Calculated properties

Formula, Case, Method, Remark, Result
RuF5 adsorbed on Ru(0001) precovered with 13.8 Al per nm², 1.02 nm² cell, rev-vdW-DF2, an adsorbed state may be short-lived; it may split as it lands, net Bader charge on the adsorbate -3.21 e; work function change on adsorption 1.12 eV; highest harmonic wavenumber of the adsorbate 591 cm-1
CH3CH2O adsorbed on the (111) face of iridium after preadsorption of 1.9 C5H4CH3 groups per nm², in-plane cell area 1.61 nm², rev-vdW-DF2, -, net Bader charge on the adsorbate -0.45 e; work function change on adsorption -0.12 eV; highest harmonic wavenumber of the adsorbate 2995 cm-1
NiCp2 adsorbed on bare C54-TiSi2(001), "coverage 0.64 per nm², intact", r2SCAN+rVV10, "partly dissociated, with a bond stretched by over 18%; the thin slab distorts; the surface is metastable, as it has a lower form; a bond of the surface opens", net Bader charge on the adsorbate -1.68 e; work function change on adsorption -0.38 eV
adsorbed atomic H on (211)-oriented rhodium precovered with 2.2 × 10¹⁴ EtCp ligands/cm², in-plane cell area 1.78 nm², rev-vdW-DF2, the search may have missed a lower arrangement of the layer, net Bader charge on the adsorbate -0.14 e; work function change on adsorption -0.01 eV; highest harmonic wavenumber of the adsorbate 1280 cm-1
(CH3)3CNH2 adsorbed on Mo(110) already carrying 5.3 Br adatoms per square nanometre, in-plane cell area 1.12 nm², rev-vdW-DF2, "the layer rearranges into a higher form than its reference, and a lower one may exist", net Bader charge on the adsorbate 0.04 e; work function change on adsorption -0.55 eV; highest harmonic wavenumber of the adsorbate 3324 cm-1
atomic H adsorbed on Ni-terminated δ-Ni2Si(100) (axes b < a < c) precovered with 22.9 Ni per nm², in-plane cell area 1.05 nm², rev-vdW-DF2, -, net Bader charge on the adsorbate -0.23 e; work function change on adsorption 0.00 eV; highest harmonic wavenumber of the adsorbate 1199 cm-1
atomic H adsorbed on Si-terminated TaSi2(10-12) precovered with 5.9 Si per nm², 1.53 nm² cell, rev-vdW-DF2, the search may have missed a lower arrangement of the layer, net Bader charge on the adsorbate -0.61 e; work function change on adsorption -0.05 eV; highest harmonic wavenumber of the adsorbate 2050 cm-1
"MeOH adsorbed on bare Ge(111), with adatoms and rest atoms (2×2)", "molecular adsorption, coverage 0.60 nm⁻²", r2SCAN+rVV10, -, net Bader charge on the adsorbate -0.01 e; vacuum level shift on adsorption -0.14 eV